Calculated properties

At the r²SCAN level, tetragonal intermetallic Ni2RuPt (P4/mmm) shows a reflectance (450 nm) of 74 %, a reflectance (550 nm) of 75 %, a reflectance (633 nm) of 78 % and a reflectance (650 nm) of 78 %.
At the r²SCAN level, tetragonal intermetallic Y5AuGa4 (P4/mmm) shows an electrons per atom (filled shells, Ga 4p) of 2.2 and a band centre from the Fermi level (filled shells, Ga 4p) of -2.19 eV.
At the r²SCAN level, Ho2O2Se (P-3m1) (remark: 4f levels left out) shows an energy above hull of 0.0 meV/atom and a density of 8.67 g/cm³.
According to r²SCAN+rVV10 shifted to the HSE06 gap, triclinic C32H32N6O2 (P-1) has an onset of direct absorption at 1 per μm of 3.56 eV, a calculated onset above band gap of 0.02 eV, an onset of direct absorption at 10 per μm of 4.31 eV, a direct absorption at 589 nm of 0.00 per μm and an efficiency of an ideal solar cell 0.5 μm thick by direct absorption of 0.9 %.
At the r²SCAN+rVV10 level, orthorhombic HfP2Se6 (Fdd2) shows a mean electron effective mass of 1.20 electron masses.
According to r²SCAN, orthorhombic barium zirconium fluoride (BaZr2F11) (Ibam) has a resistivity times mean free path along worst axis of 378 ×10⁻¹⁶ Ω m² and a spin polarisation of current of -100 %.
According to r²SCAN, tetragonal SrBaBr2F2 (P4mm) has a distance to the next valence band of 0.00 eV.
According to r²SCAN+rVV10, tetragonal strontium magnesium gold antimonide (Sr2MgAu3Sb4) (P-4m2) has an absorption of a small sphere in water (400 to 700 nm) of 12 μm²/μm³ and an absorption of a small sphere in water (700 to 1350 nm) of 8.3 μm²/μm³.
According to r²SCAN, CrFe14Ga (Cmmm) has a net magnetic moment of 2.09 μB per atom.
At the r²SCAN level, hexagonal intermetallic BaPd3Ag2 (P6/mmm) (remark: metallic, and in good metals electrons carry most of the heat) shows an electronic thermal conductivity by Wiedemann Franz at 300 K of 50 W/(m K), a bulk over shear modulus of 2.37, a longitudinal sound speed of 3.99 km/s, a transverse sound speed of 2.07 km/s, a mean sound speed of 2.32 km/s, a Debye temperature of 252 K and a minimum lattice thermal conductivity of 0.60 W/(m K).
At the r²SCAN+rVV10 level, orthorhombic Sr2GeS4 (Ama2) shows an elastic constant (C11) of 64.0 GPa, an elastic constant (C12) of 23.1 GPa, an elastic constant (C13) of 34.7 GPa, an elastic constant (C22) of 58.0 GPa, an elastic constant (C23) of 21.2 GPa and an elastic constant (C33) of 86.3 GPa.
At the r²SCAN level, monoclinic strontium chromium sulfide (SrCr5S8) (Cm) shows a calculated whole band gap of the insulating spin of 1.39 eV.
At the r²SCAN+rVV10 level, triclinic C14H15Cl2NS (P-1) shows an elastic constant (C24) of -3.7 GPa, an elastic constant (C25) of 1.2 GPa, an elastic constant (C26) of -2.0 GPa, an elastic constant (C34) of -0.5 GPa, an elastic constant (C35) of 2.3 GPa and an elastic constant (C36) of -0.8 GPa.
According to r²SCAN+U, orthorhombic K2Mn2P2O7F2 (Pbcn) has a mean electron effective mass of 0.52 electron masses.
According to r²SCAN, trigonal intermetallic ScPd2AuZn2 (P-3m1) has a colour CIELAB (L*) of 75, a colour CIELAB (a*) of 4, a colour CIELAB (b*) of 6 and a colour CIELAB (C*) of 7.
At the r²SCAN level, tetragonal intermetallic Zr5Mn4Fe (P4/mmm) shows an interband ε2 (0.5 eV) of 63, an interband ε2 (0.75 eV) of 43, an interband ε2 (1 eV) of 26, an interband ε2 (1.25 eV) of 17, an interband ε2 (1.5 eV) of 16 and an interband ε2 (2 eV) of 12.